First-principles data

1. PbSn3O8 in P2: r²SCAN density ρ 7.75 g/cc, cohesive energy per atom 4.52 eV/atom
2. Sn(AsF6)2 in P213: r²SCAN density ρ 3.95 g/cc, cohesive energy per atom 3.58 eV/atom
3. In2Pt5Y in No. 139: r²SCAN density ρ 15.43 g/cc, cohesive energy per atom 5.44 eV/atom, DOS(E_F) 0.222 per eV per atom
4. Sn7PaCr8GeAs7O48 in No. 35: r2SCAN+U density ρ 6.25 g/cc, ΔE vs. competing phases 45 meV per atom
5. BiAl(BO3)2 in P63/m: r²SCAN density ρ 5.73 g/cc, ΔE vs. competing phases 19 meV per atom, cohesive energy per atom 6.00 eV/atom
6. TaRb3Te4 in No. 217: r2SCAN+rVV10 density ρ 4.73 g/cc, ΔE vs. competing phases 42 meV per atom, cohesive energy per atom 3.54 eV/atom
7. Re23Ti3Si3 in No. 8: r²SCAN density ρ 17.53 g/cc, cohesive energy per atom 7.16 eV/atom, DOS(E_F) 0.64 per eV per atom
8. Pa3Y3Ge2Si9 in No. 44: r²SCAN density ρ 6.78 g/cc, ΔE vs. competing phases 42 meV per atom, cohesive energy per atom 5.37 eV/atom, DOS(E_F) 0.82 per eV per atom
9. TlSe-type InTlS2 in No. 140: r²SCAN density ρ 6.09 g/cc, ΔE vs. competing phases 18 meV per atom, cohesive energy per atom 3.28 eV/atom
10. ScGe in No. 194: r²SCAN density ρ 4.66 g/cc, ΔE vs. competing phases 74 meV per atom, cohesive energy per atom 4.77 eV/atom, DOS(E_F) 0.30 per eV per atom
11. CoAsP in No. 61: r²SCAN density ρ 6.51 g/cc, ΔE vs. competing phases 20 meV per atom, cohesive energy per atom 4.04 eV/atom
12. CuCo2Te in No. 164: r²SCAN density ρ 7.34 g/cc, ΔE vs. competing phases 81 meV per atom, cohesive energy per atom 3.90 eV/atom, DOS(E_F) 0.70 per eV per atom
13. AuYTe2 in No. 8: r2SCAN+rVV10 density ρ 7.53 g/cc, ΔE vs. competing phases 43 meV per atom, cohesive energy per atom 4.32 eV/atom
14. ZnZr5Sb2 in No. 140: r2SCAN+rVV10 density ρ 7.50 g/cc, ΔE vs. competing phases -3 meV per atom, cohesive energy per atom 5.34 eV/atom, DOS(E_F) 0.60 per eV per atom
15. HfGe3O8 in P2/c: r²SCAN density ρ 7.48 g/cc, cohesive energy per atom 5.66 eV/atom
16. Mg20PdZr9O40 in C2/m: r²SCAN density ρ 3.81 g/cc, ΔE vs. competing phases 109 meV per atom, cohesive energy per atom 5.96 eV/atom